Computed values

wz-BeO, stress-free, single domain
functional: hybrid DFT (HSE06)
remark: not checked against measurements
piezoelectric stress constant e33: 0.25 C m⁻²
piezoelectric stress constant e31: -0.16 C m⁻²
piezoelectric stress constant e15: -0.04 C m⁻²
piezoelectric stress constant e31,f of a clamped thin film: -0.21 C m⁻²

wurtzite-structure AlN alloyed with B at 8.33% cation-site occupancy, B atoms filling entire columns along c, relaxed lattice, Al₄₄B₄N₄₈ simulation cell, single ferroelectric domain
functional: DFT (LDA)
remark: not checked against measurements
piezoelectric stress constant e33: 1.66 C m⁻²
piezoelectric stress constant e31: -0.64 C m⁻²
piezoelectric stress constant e15: -0.31 C m⁻²
piezoelectric stress constant e31,f of a clamped thin film: -1.16 C m⁻²

Hf₀.₅Zr₀.₅O₂ in the polar orthorhombic Pca2_1 structure with Al replacing 3.12% and Sc replacing 3.12% of the cations, charge-balanced by vacancies on 1.56% of the O sites, zero external stress, one Hf₁₅Zr₁₅AlScO₆₃ SQS supercell, one domain, index 1 for the long axis and 3 for the polar axis, pointing along P relative to fluorite
functional: DFT (PBEsol)
remark: not checked against measurements
piezoelectric stress constant e33: -1.41 C m⁻²
piezoelectric stress constant e31: -1.63 C m⁻²
piezoelectric stress constant e32: -1.56 C m⁻²
piezoelectric stress constant e15: -0.21 C m⁻²
piezoelectric stress constant e24: 0.75 C m⁻²

wurtzite Al₀.₇₅Sc₀.₂₅N with 16.7% In on the cation sublattice, zero pressure, one Al₂₈Sc₁₂In₈N₄₈ SQS, single-domain state
functional: DFT (LDA)
remark: not checked against measurements
piezoelectric stress constant e33: 2.07 C m⁻²
piezoelectric stress constant e31: -0.71 C m⁻²
piezoelectric stress constant e15: -0.34 C m⁻²
piezoelectric stress constant e31,f of a clamped thin film: -1.83 C m⁻²